Computed values

1. unsupported 3-cation-layer (111) slab cleaved from ferroelectric o-Hf0.5Zr0.5O2 (Pca21), polar axis c, Hf and Zr in alternate planes, with 4 × (O replaced by 2 F) on each face per 45 Å² cell: HSE06 on r2SCAN+rVV10 geometries (remark: not checked against measurements; it may have no barrier to the lower form; only metastable; the k-mesh can miss a band edge) electron affinity (from the bulk band edge, polarization's negative face) 5.19 eV